First-principles data

When La₅Rh₃In₂ (space group I2₁3, #199) is calculated with DFT-r2SCAN, the density is 7.69 g/cm³, the crystal binding energy relative to isolated atoms is 4.82 eV/atom and the density of states at the Fermi level is 1.06 per eV per atom.
We ran DFT-r2SCAN on CoPtO₄ (space group P2/m, #10) and found that its density is 9.13 g/cm³, its energy relative to competing phases is 17 meV per atom, its crystal binding energy relative to isolated atoms is 4.48 eV/atom and its density of states at the Fermi level is 0.45 per eV per atom.
When LaNiSb (space group P63/mmc) is calculated with r2SCAN+rVV10, the density is 7.52 g/cm³, the energy relative to competing phases is 45 meV per atom, the crystal binding energy relative to isolated atoms is 4.95 eV/atom and the density of states at the Fermi level is 0.33 per eV per atom.
When PtAuSe3 (space group C2/m) is calculated with r2SCAN+rVV10, the density is 8.67 g/cm³, the energy relative to competing phases is 32 meV per atom and the crystal binding energy relative to isolated atoms is 3.88 eV/atom.
We ran DFT-r2SCAN on SrSiOS2 (space group P212121) and found that its density is 3.10 g/cm³, its energy relative to competing phases is 52 meV per atom and its crystal binding energy relative to isolated atoms is 5.17 eV/atom.
We ran DFT-r2SCAN on NiSb₃ (space group Im-3, #204) and found that its density is 7.27 g/cm³, its energy relative to competing phases is 15 meV per atom, its crystal binding energy relative to isolated atoms is 3.20 eV/atom and its density of states at the Fermi level is 0.63 per eV per atom.
We ran DFT-r2SCAN on CsFeSnS₃ (space group Fmm2, #42) and found that its density is 3.91 g/cm³, its energy relative to competing phases is 41 meV per atom and its crystal binding energy relative to isolated atoms is 3.76 eV/atom.
When ThAg₂P₂ (space group P-3m1, #164) is calculated with DFT-r2SCAN, the density is 8.03 g/cm³, the energy relative to competing phases is 2 meV per atom and the crystal binding energy relative to isolated atoms is 4.46 eV/atom.